[r2SCAN+rVV10] C12H9Ag3As2N2O12 [P-1]: conduction-band mass along the layers = 8.2 m_0, electron DOS effective mass = 14 m_0, CB effective density of states at room temperature = 1.3e+21 cm^-3, energy separation to the next conduction band = 0.00 eV, effective mass of a hole (m*_h) = 7.6 m_0, intralayer hole effective mass = 5.1 m_0
[r2SCAN+rVV10] AgI2 [P-1]: conduction-band mass along the layers = 0.63 m_0, electron DOS effective mass = 2.3 m_0, CB effective density of states at room temperature = 8.6e+19 cm^-3, energy separation to the next conduction band = 2.19 eV, effective mass of a hole (m*_h) = 0.42 m_0, intralayer hole effective mass = 0.62 m_0
[r2SCAN+rVV10] NH4SmHP3O10 [P-1]: conduction-band mass along the layers = 0.56 m_0, electron DOS effective mass = 0.53 m_0, CB effective density of states at room temperature = 9.8e+18 cm^-3, energy separation to the next conduction band = 0.68 eV, effective mass of a hole (m*_h) = 6.3 m_0, intralayer hole effective mass = 6.8 m_0
[r2SCAN+U+rVV10] titanium oxybromide [Pmmn]: conduction-band mass along the layers = 1.4 m_0, electron DOS effective mass = 5.1 m_0, CB effective density of states at room temperature = 2.9e+20 cm^-3, energy of the next same-spin conduction band above the lowest conduction band = 0.32 eV, effective mass of a hole (m*_h) = 3.7 m_0, intralayer hole effective mass = 2.8 m_0
[r2SCAN+rVV10] UO2At [Cmcm]: conduction-band mass along the layers = 2.9 m_0, electron DOS effective mass = 6.0 m_0, CB effective density of states at room temperature = 3.7e+20 cm^-3, energy of the next same-spin conduction band above the lowest conduction band = 0.02 eV, effective mass of a hole (m*_h) = 1.0 m_0, intralayer hole effective mass = 0.73 m_0
[r2SCAN+rVV10] antimony selenide [P2_1/m]: conduction-band mass along the layers = 0.17 m_0, electron DOS effective mass = 0.21 m_0, CB effective density of states at room temperature = 2.4e+18 cm^-3, energy separation to the next conduction band = 0.46 eV, effective mass of a hole (m*_h) = 0.16 m_0, intralayer hole effective mass = 0.11 m_0
[r2SCAN+U+rVV10] Hg3MoTe2F6 [C2/m]: conduction-band mass along the layers = 0.90 m_0, electron DOS effective mass = 1.2 m_0, CB effective density of states at room temperature = 3.1e+19 cm^-3, energy of the next same-spin conduction band above the lowest conduction band = 0.42 eV, exchange splitting between the conduction band minima of the two spin channels = 0.21 eV, effective mass of a hole (m*_h) = 4.5 m_0
[r2SCAN+U+rVV10] NaCrGe2Cl8 [P-1]: conduction-band mass along the layers = 5.3 m_0, electron DOS effective mass = 5.2 m_0, CB effective density of states at room temperature = 3e+20 cm^-3, energy of the next same-spin conduction band above the lowest conduction band = 0.21 eV, exchange splitting between the conduction band minima of the two spin channels = 1.12 eV, effective mass of a hole (m*_h) = 2.9 m_0